formula; symmetry; system; theory; remark; result
Ag3In; P-3m1; (10-10) surface, 7.8 Å film; DFT (r2SCAN); -; calculated band gap 0.00 eV
Ni1 Ti2; Fm-3m; neutral V_Ni center, simulation box of 24 atoms; DFT (PBEsol); -; density of states within about 0.4 eV of the Fermi level 1.627 states/eV per atom
Ir1 O4 Ti1; Cmmm; (100) face, film thickness 6.4 Å; DFT (PBEsol); -; "mean distance to the nearest neighbour 1.895 Å; distance between the film's outermost nuclei 5.685 Å; shortest distance between two atoms 1.840 Å"
ordered Zn0.25Cd0.75Te; P-43m; -; MACE-MPA-0 (machine-learned potential); -; volume 34.9 Å³/atom
Al1 C2 Ta3; P6_3/mmc; Zr_Ta center (3-fold site), with 16.7% zirconium; LAK; -; density of states within about 0.4 eV of the Fermi level 0.274 states/eV per atom
powellite (calcium molybdate); -; (001) face, film thickness 11.6 Å; DFT (PBE); -; surface energy 0.38 J/m2
Al1 Ga1 Mg1 O4; R3m; neutral Al_Ga center, vs. pure elements, 28 atoms/cell; PBEsol+D3(BJ); doubtful: it includes the strain energy of another functional's geometry; formation energy -3.20 eV
SbGaSe2Te; R3m; sheet, 3 layers; DFT (PBE); -; density of states at the Fermi level 0.142 states/eV per atom
Mo1 S6 W2; Cm; -; PBE+D3(BJ); -; volume 17.3 Å³/atom
Al1 B1 N2; Cm; -; DFT (PBE); doubtful: it includes the strain energy of another functional's geometry; formation energy -1.02 eV/atom
Ge1 Ni1 Ru1 Si1; P2_1; (001) face, film thickness 4.7 Å; DFT (PBE); -; work function 4.62 eV
ordered In0.5Ga0.5S0.5Se0.5; R3m; -; SevenNet-0+D3(BJ) (machine-learned potential); -; lowest optical phonon at the zone centre (negative if imaginary) 33.61 cm⁻¹